Crystal; Symmetry; Method; Result
Na2Ca2(CO3)3; Amm2; r²SCAN; "elastic constant (C44) 35.1 GPa; elastic constant (C55) 30.1 GPa; elastic constant (C66) 30.4 GPa"
ErTlP2Se6; P2_1; r2SCAN+rVV10 and r2SCAN; "elastic constant (C11) 63.6 GPa; elastic constant (C12) 21.3 GPa; elastic constant (C13) 18.9 GPa; elastic constant (C22) 51.0 GPa; elastic constant (C23) 22.6 GPa; elastic constant (C33) 36.9 GPa"
GaCa3Na3P4; P6_3mc; r²SCAN; "elastic constant (C11) 81.8 GPa; elastic constant (C12) 31.8 GPa; elastic constant (C13) 21.8 GPa; elastic constant (C33) 90.7 GPa; elastic constant (C44) 24.0 GPa"
BeZnS2; Pmn2_1; r²SCAN; "elastic constant (C44) 65.6 GPa; elastic constant (C55) 63.0 GPa; elastic constant (C66) 32.6 GPa"